crystal, space group, theory, energy of mixing from Sr2AlNbO6 and Ba2AlNbO6 in the P4/mmm structure [meV/atom]
tetragonal Ba3SrAl2Nb2O12, I4mm, DFT (r2SCAN), 2.675